{"compound": "Sr2IrIn3", "space_group": "P63/mmc", "method": "DFT-r2SCAN", "V_zz(Sr) [×10²¹ V/m²]": 4.49, "η of the EFG at Sr": 0.00, "Sr quadrupolar coupling constant C_Q (absolute value) [MHz]": 33.1, "highest zero-field quadrupole resonance frequency of the Sr nuclei [MHz]": 5.52, "V_zz(In) [×10²¹ V/m²]": -13.7, "η of the EFG at In": 0.12}